r2SCAN+rVV10 predicts that Al5O6(BO3) (Cmc21) has a formation energy of -3.23 eV/atom.
r2SCAN predicts that SrYCuS₃ (Pnma) has a formation energy of -1.96 eV/atom.